Calculated properties

Cu substituting for Si at the coincidence interface of tetragonal MoSi2(110) with Ti-terminated TiN(111), substituting on the most open Si site, one solute atom per 0.71 nm², matched at 4:9 surface cells, rotated by 0.1°, TiN strained by 0.9% and 0.6% | r2SCAN meta-GGA (remark: not checked against measurements; an idealized interface, with no sites tried inside the TiN) | ΔE_seg from a substitutional site in bulk MoSi₂ (negative = attractive): -0.47 eV
Ti substituting for Mo at the (112)[1-10] symmetric tilt grain boundary in C11b MoSi2, substituting on the most compressed Mo site, one solute atom per 0.82 nm² | r2SCAN meta-GGA (remark: not checked against measurements) | ΔE_seg from a substitutional site in bulk MoSi₂ (negative = attractive): -0.20 eV
Cl substituting for Mo at the tetragonal MoSi₂(110)/Ta-terminated WC-type TaN(0001) coincidence interface, most open Mo site substituted (one solute per 0.71 nm²), 4:9 commensurate cells, misorientation 0.1°, TaN strains 2.8% and 2.5% | r2SCAN meta-GGA (remark: not checked against measurements; an idealized interface, with no sites tried inside the TaN) | ΔE_seg from a substitutional site in bulk MoSi₂ (negative = attractive): -3.31 eV
S substituting for Si at the coincidence interface of tetragonal MoSi2(110) with β-Si3N4(0001), substitutional on Si (3.4 Å from the interface plane, one solute per 0.53 nm²), 3:1 commensurate cells, misorientation 29.9°, Si₃N₄ strains 3.1% and 2.8% | r2SCAN meta-GGA (remark: not checked against measurements; an idealized interface, with no sites tried inside the Si3N4) | ΔE_seg from a substitutional site in bulk MoSi₂ (negative = attractive): -1.61 eV